- rocksalt HfN: PBEsol a 4.502 Å, ρ 14.01 g/cm³, nearest-neighbor distance averaged over all atoms 2.251 Å, average distance between Hf and its 6 nearest neighbours 2.251 Å; vs lab value: a = 4.525 Å (rock-salt), density = 13.84 g/cm³ (fcc, theoretical density)
- InCoFeZr [F-43m]: r2SCAN a 6.217 Å
- HfSn2GeO8 [Immm]: r2SCAN a 6.265 Å, cell parameter along the b axis 6.629 Å, lattice parameter c 6.671 Å
- Cu4La2As3 [I-4m2]: r2SCAN a 4.148 Å, lattice parameter c 20.36 Å, ρ 7.178 g/cm³, nearest-neighbor distance averaged over all atoms 2.581 Å, average distance between As and its 4 nearest neighbours 2.487 Å
- RhMnAsO [P4/nmm]: r2SCAN a 3.956 Å, lattice parameter c 8.921 Å
- CaPt2ZnSi [P4/nmm]: r2SCAN a 4.130 Å, lattice parameter c 10.46 Å
- Hf3O [P6322]: r2SCAN a 5.571 Å, lattice parameter c 5.099 Å, ρ 13.37 g/cm³, nearest-neighbor distance averaged over all atoms 2.245 Å, minimum interatomic distance 2.245 Å
- BaRh6Si4 [P-6m2]: r2SCAN a 7.104 Å, lattice parameter c 3.800 Å
- MoTaSiC3 [P3m1], N-on-C substitution (next to 3 Mo and 1 Ta), 1 in 12: r2SCAN a 3.175 Å, lattice parameter c 8.466 Å, average distance from the dopant site to its 4 nearest neighbors 2.016 Å, relative change in volume per atom -0.570 %
- C15 NbCo2 [Fd-3m], Zr substituting for Co, 25% Zr: r2SCAN a 7.027 Å, average distance from the dopant site to its 6 nearest neighbors 2.437 Å, relative change in volume per atom 16.46 %
- Mg2PN3 [Cmc21], Cd-on-P substitution, 25% Cd: r2SCAN a 9.834 Å, cell parameter along the b axis 5.677 Å, lattice parameter c 5.013 Å, average distance from the dopant site to its 4 nearest neighbors 2.108 Å, relative change in volume per atom 8.156 %
- LuH2O2Cl [Pnma], N-on-O substitution (site 2 of 2), 6.25% N: HSE06 a 12.93 Å, cell parameter along the b axis 3.522 Å, lattice parameter c 6.234 Å, ⟨dNN⟩ at the dopant site 1.019 Å, relative change in volume per atom 1.148 %
- SnCaBa2Se4 [P2/m], Bi-on-Se substitution (next to 3 Ba, 1 Ca and 2 Sn), 1 in 16: r2SCAN a 7.762 Å, cell parameter along the b axis 4.488 Å, lattice parameter c 7.838 Å, average distance from the dopant site to its 6 nearest neighbors 3.276 Å, relative change in volume per atom 1.462 %
- Co21Mn2B6 [Fm-3m], C-on-B substitution, 1 in 6: r2SCAN a 10.40 Å, average distance from the dopant site to its 8 nearest neighbors 2.039 Å, relative change in volume per atom -0.204 %
- LuLaO3 [P63/mmc]: r2SCAN a 3.811 Å, lattice parameter c 12.87 Å
- LaBr2, two-dimensional crystal: r2SCAN a 4.134 Å, z_max − z_min of the atomic positions 3.808 Å